Formula & Case & Theory & Remark & Core-level C 1s binding energy (from the vacuum level of the adsorbate-free surface, calibrated to one measured line) [eV] \\
\hline
α-cristobalite SiO2(101) with 4.9 single silanols per nm² & C atom (in CH3Al; bonded to 3 H and Al) of the adsorbed product of the step O-AlMe2* + H → O-AlMe* + CH4 (earlier: AlMe3 monomer binds at O-H and loses Me as CH4), coverage 0.61 per nm² & HSE06 ΔSCF on r2SCAN+rVV10 geometries & its lab check passed, but had no case like this; the product may have lower forms & 289.13 \\